We ran PET-OMat-S (machine-learned potential) on NaBiHf2O6 (space group I-42m) and found that its V/N is 13.4 Å3/atom.
We ran PBE+D3(BJ) on In2SeS (space group R3m, No. 160) and found that its hole conductivity effective mass (directional harmonic mean) is 0.167 m0, its VRH shear modulus G is 15.57 GPa, its VRH-averaged elastic modulus E is 39.54 GPa, its elastic stiffness constant C11 is 69.12 GPa and its elastic stiffness constant C12 is 22.56 GPa.
When CuLiB2C2 (space group Imm2, No. 44) (+1.6% [001] uniaxial strain) is calculated with GGA-PBEsol, the strain energy is 3.116 meV/atom and the uniaxial stress σ (positive in tension) is 7.955 GPa.
We ran GGA-PBEsol on CeRu2Si2 (space group I4/mmm) (remark: without LO-TO splitting) and found that its highest-frequency Γ mode without LO–TO splitting is 396 cm^-1.
We ran PBE+U on ZnGdCsSe3 (space group Cmcm, No. 63) and found that its net spin moment is 0.00 μ_B/atom.
We ran GGA-PBEsol on MoZrN2 (space group P-6m2, No. 187) ((0001) biaxial strain, ε = +0.5%) and found that its lattice parameter a is 3.641 Å, its cell parameter along the c axis is 4.409 Å, its D_calc is 7.057 g/cc, its average nearest-neighbor distance is 2.102 Å, its shortest N–neighbor distance in the first coordination shell is 2.102 Å and its distance from N to its farthest first-shell neighbor is 2.205 Å.
When ruthenium disulfide (space group P-3m1, No. 164) is calculated with r²SCAN, the calculated energy gap is 0.00 eV. When RuS2 (laurite, Pa-3) is measured, the band gap is 1.4 eV (approximate value).
We ran EAM (force field) on Pt3Co3Fe2 (space group P-4m2, No. 115) and found that its elastic stiffness constant C44 is 88.69 GPa.
When LiNbO3-type lithium tantalate is calculated with GGA-PBEsol, the average electronic part of the relative permittivity is 5.189, the zero-frequency electronic refractive index (directional average) is 2.278 and the refractive index difference n_e − n_o is 0.033. As measured, it has an electronic permittivity of 4.53 (single crystal, along c, 300 K, infrared reflectivity fit), a refractive index of 2.18 (single crystal, at 633 nm, listed as n0) and a size of the birefringence of 0.006 (single crystal, at 589 nm).
When GaCr2AuO4 (space group C2/m, No. 12) is calculated with GGA-PBEsol (remark: not the ground state), the formation energy is -1.42 eV per atom.
We ran GGA-PBE on CoP6Te2 (space group P-62m, No. 189) and found that its formation energy is 0.39 eV per atom.
We ran r²SCAN on Zn3Mg2O5 (space group R3m, No. 160) (remark: doubtful: it includes the strain energy of another functional's geometry) and found that its formation energy is -2.15 eV per atom.
We ran vdW-DF-cx on MoTi3Si4 (space group Pmmm, No. 47) ((010) biaxial strain, ε = -2.25%) and found that its average DOS within approximately ±0.2 eV of the Fermi level is 0.589 states/eV per atom.
We ran HSE on Cd2Na5As3 (space group I4/mmm, No. 139) and found that its calculated smallest valence-to-conduction band gap at the same k-point is 0.716 eV.
We ran SevenNet-l3i5 (machine-learned potential) on Ti3SrBa2O9 (space group Cm, No. 8) ((001) biaxial strain, ε = +0.75%) and found that its strain energy is 0.467 meV/atom and its half-trace of the in-plane stress tensor (compression negative) is 0.821 GPa.
When AlIn2PAs2 (space group Cm, No. 8) (+1.6% [010] uniaxial strain, lateral dimensions fixed) is calculated with TPSS, the calculated energy gap is 0.97 eV.